compound; space group; method; volume [Å³ per atom]
Ca4AgAuCu8As6; I-42m; DFT-r2SCAN; 17.7
monoclinic ordered Ta0.25Nb0.75CrB2; Cm, No. 8; DFT-r2SCAN; 9.9
rhombohedral MgLaAu4Zn2; R-3m, No. 166; DFT-PBEsol; 19.0
trigonal NiAuIn2; P-3m1, No. 164; DFT-PBEsol; 19.3
rhombohedral ordered Ba0.5Sr0.5TiO3; R3m, No. 160; DFT-HSE06; 12.4
hexagonal Sc3CoIn; P63/mmc, No. 194; DFT-PBEsol; 20.3
monoclinic CaCu3Si2Ge2O12; C2/m, No. 12; DFT-HSE06; 8.8
triclinic Cs6Sn2BiSb5; P1, No. 1; PET-MAD-S 1.6 (machine-learned potential); 45.6
orthorhombic Au2AgIn2; Pmmn, No. 59; DFT-PBEsol; 20.6
LiZnCdGaSe4; I-4; MACE-MPA-0 (machine-learned potential); 25.4
orthorhombic TaV2Si6; C222, No. 21; DFT-PBEsol; 13.1
Cs2IrClBr5; I4mm; DFT-r2SCAN; 33.9